We ran HSE on Br4CoKNa (space group P2_1/m, No. 11) and found that its max. abs. magnetic moment per Co atom (within atomic spheres) is 2.60 μ_B.
We ran HSE on Rb2KThF8 (space group I-4m2) and found that its max. abs. magnetic moment per F atom (within atomic spheres) is 0.13 μ_B.